Computed values

compound; space group; functional; result
rhombohedral NiCa2Si; No. 160; r2SCAN+rVV10; "average QTAIM atomic volume of Ca 26.3 Å^3; average QTAIM atomic volume of Ni 23.8 Å^3; average QTAIM atomic volume of Si 27.7 Å^3"
monoclinic CoSc2Si3; No. 8; r²SCAN; "average QTAIM atomic volume of Sc 10.8 Å^3; average QTAIM atomic volume of Co 15.8 Å^3; average QTAIM atomic volume of Si 18.1 Å^3"
rhombohedral RuTi3Zr2; No. 166; r²SCAN; "average QTAIM atomic volume of Zr 19.1 Å^3; average QTAIM atomic volume of Ti 14.6 Å^3; average QTAIM atomic volume of Ru 27.4 Å^3"
Hf2MnAl; P4/mmm; r²SCAN; "average QTAIM atomic volume of Hf 15.6 Å^3; average QTAIM atomic volume of Mn 17.4 Å^3; average QTAIM atomic volume of Al 19.6 Å^3"
triclinic WLaSrBaO6; No. 2; r2SCAN+U; "average QTAIM atomic volume of Ba 22.9 Å^3; average QTAIM atomic volume of Sr 17.7 Å^3; average QTAIM atomic volume of La 17.9 Å^3; average QTAIM atomic volume of W 9.7 Å^3; average QTAIM atomic volume of O 14.6 Å^3"
monoclinic Sn4Cu4Tm3; No. 12; r²SCAN; "average QTAIM atomic volume of Tm 16.5 Å^3; average QTAIM atomic volume of Cu 16.0 Å^3; average QTAIM atomic volume of Sn 26.4 Å^3"
trigonal CdYIO6; No. 163; r²SCAN; "average QTAIM atomic volume of Y 12.8 Å^3; average QTAIM atomic volume of Cd 15.3 Å^3; average QTAIM atomic volume of I 8.4 Å^3; average QTAIM atomic volume of O 14.1 Å^3"
BaNi2In8O15; Cmc21; r2SCAN+U; "average QTAIM atomic volume of Ba 25.5 Å^3; average QTAIM atomic volume of Ni 8.9 Å^3; average QTAIM atomic volume of In 11.8 Å^3; average QTAIM atomic volume of O 13.4 Å^3"
rhombohedral Pd3Te4; No. 166; r2SCAN+rVV10; "average QTAIM atomic volume of Pd 17.9 Å^3; average QTAIM atomic volume of Te 27.3 Å^3"
InUI6; C2/m; r2SCAN+rVV10; "average QTAIM atomic volume of In 18.9 Å^3; average QTAIM atomic volume of U 23.3 Å^3; average QTAIM atomic volume of I 48.3 Å^3"
monoclinic C12H10N4O2; No. 14; r2SCAN+rVV10; "average QTAIM atomic volume of C 8.8 Å^3; average QTAIM atomic volume of H 5.2 Å^3; average QTAIM atomic volume of O 17.7 Å^3; average QTAIM atomic volume of N 13.7 Å^3"
orthorhombic HgNa2OBr2; No. 63; r2SCAN+rVV10; "average QTAIM atomic volume of Na 10.1 Å^3; average QTAIM atomic volume of Hg 23.7 Å^3; average QTAIM atomic volume of O 17.1 Å^3; average QTAIM atomic volume of Br 45.7 Å^3"